First-principles data

## KGeAs (space group P3m1, no. 156)
PBEsol results
lowest Γ-point phonon frequency excluding acoustic modes (imaginary reported as negative): 93.67 cm-1

## ordered HgSe$_{0.25}$S$_{0.5}$Te$_{0.25}$ (space group Pm, no. 6)
Stillinger-Weber (force field) results
mean atomic volume: 27.8 Å³/atom

## BaPbMo2O8 (space group I-4)
PBEsol results
harmonic average of the effective mass of holes over crystal directions: 2.551 m0
isotropic shear modulus μ (Hill approximation): 21.83 GPa
VRH Young's modulus: 59.21 GPa
highest zone-center phonon frequency of the computed cell: 884.7 cm-1
E$_{mix}$ (ref. PbMoO$_{4}$ and BaMoO$_{4}$, both I41/a): 5.124 meV atom⁻¹
polycrystalline Poisson's ratio ν (Hill average): 0.356

## CaMgLi (space group I4mm, no. 107)
HSE06 results
lowest Γ-point phonon frequency excluding acoustic modes (imaginary reported as negative): 150.7 cm-1

## Cu$_{2}$PbTe$_{3}$ (space group Imm2, no. 44)
r2SCAN results
theoretical density: 6.663 g/cc
average nearest-neighbor distance ⟨d$_{NN}$⟩: 2.627 Å
cell parameter a: 4.358 Å
length of lattice vector b: 13.28 Å
unit-cell edge length c: 6.175 Å
mean Pb-site bond distance (CN = 4): 2.971 Å

## TiNi2P2 (space group P-3m1)
r2SCAN results
mean atomic volume: 13.2 Å³/atom

## Zn4SiGe3N8 (space group P1)
PBEsol results
⟨ε$_{∞}$⟩: 5.789
n$_{∞}$ (orientational average): 2.406

## CdHg$_{2}$Se$_{2}$Te (space group Cmc2$_{1}$, no. 36)
PBEsol results
bulk modulus B: 47 GPa